Calculated properties

| Crystal | System | Functional | Remark | Result |
|---|---|---|---|---|
| SiO2 on Si(001) (model 3) | Si vacancy with added H (charge +1; 3.1 Å into the Si from the interface; nearest its centre are H at 0.6 Å, Si at 1.9 Å and Si at 2.1 Å) in a stack | PBEsol on HSE06 geometries | atoms' shifts narrowly missed their lab check; one small model of the interface; atoms move off their sites | initial-state O 1s binding-energy shift caused by the defect (one atom 3.9 Å from the defect's centre) 0.35 eV; initial-state Si 2p binding-energy shift caused by the defect (one atom 4.1 Å from the defect's centre) 0.20 eV; initial-state Si 2p binding-energy shift caused by the defect (one atom 4.2 Å from the defect's centre) 0.29 eV; initial-state O 1s binding-energy shift caused by the defect (one atom 4.2 Å from the defect's centre) 0.41 eV; initial-state Si 2p binding-energy shift caused by the defect (one atom 4.3 Å from the defect's centre) 0.14 eV |
| a-SiO<sub>2</sub>/a-InGaZnO<sub>4</sub> stack | interstitial O (charge -2; 3.6 Å into the amorphous InGaZnO4 from the interface; nearest its centre are O at 0.0 Å, Zn at 2.1 Å and In at 2.1 Å) in a stack | PBEsol on HSE06 geometries | atoms' shifts narrowly missed their lab check; one small model of the interface; includes a wider rearrangement of the stack | initial-state O 1s binding-energy shift caused by the defect (one atom 3.3 Å from the defect's centre) -0.33 eV; initial-state Zn 2p binding-energy shift caused by the defect (one atom 3.4 Å from the defect's centre) -0.47 eV; initial-state Zn 2p binding-energy shift caused by the defect (one atom 3.5 Å from the defect's centre) -0.45 eV |
| amorphous La2O3 on amorphous HfO2 | O vacancy (charge +1; spin moment 1 μB; 3.5 Å into the amorphous La2O3 from the interface; nearest its centre are O at 2.4 Å, La at 2.5 Å and La at 2.5 Å) in a stack | PBEsol on HSE06 geometries | atoms' shifts narrowly missed their lab check; one small model of the interface | initial-state O 1s binding-energy shift caused by the defect (one atom 4.3 Å from the defect's centre) 0.12 eV |
| monoclinic-phase (001) HfO<sub>2</sub> on top of a-SiO<sub>2</sub> | O vacancy with added N (charge -1; 0.3 Å into the monoclinic HfO2 from the interface; nearest its centre are N at 0.0 Å, Si at 1.7 Å and Hf at 2.1 Å) in a stack | PBEsol on HSE06 geometries | atoms' shifts narrowly missed their lab check; one small model of the interface | initial-state O 1s binding-energy shift caused by the defect (one atom 3.4 Å from the defect's centre) -0.32 eV; initial-state O 1s binding-energy shift caused by the defect (one atom 3.5 Å from the defect's centre) -0.30 eV; initial-state O 1s binding-energy shift caused by the defect (one atom 3.6 Å from the defect's centre) -0.42 eV; initial-state Hf 4f binding-energy shift caused by the defect (one atom 3.6 Å from the defect's centre) -0.38 eV |